Crystal, System, Functional, Remark, Result
antipolar Pbca ZrO2 (100) slab in vacuum (6 cation layers), "2 adsorbed H2O per face per 27 Å² surface unit cell, indices based on a 10.1 × 5.3 × 5.1 Å unit cell", PBEsol on r²SCAN+rVV10 geometries, the same calculation in r2SCAN+rVV10 missed its lab check, "surface energy (mean of both faces, relative to the crystal and free H2O at 0 K) -0.1 J/m²; energy change from the bare film (per H2O taken up, negative if favorable) -1.564 eV"
"h-BN-like AlN with 16.7% Y substitution on the cation sublattice, layers constrained to be planar", "0 GPa, Al40Y8N48 quasirandom supercell, single configuration", DFT (PBEsol), not checked against measurements, energy relative to the wurtzite phase 191.0 meV per formula unit